## α-cristobalite SiO2(101) with 4.9 single silanols per nm², band of the bend of OH bonded to Al and Si (one mode per cell) at the reacting site after the step O-SiMe3* + AlMe2(OiPr) → O-AlMe(OiPr)* + SiMe4 (earlier: SiMe3(NMe2) binds at O-H and loses NMe2 as HNMe2), 1.6 nm² cell
r2SCAN+rVV10 results
remark: the product may have lower forms
weight of the assigned motion in the band: 59 %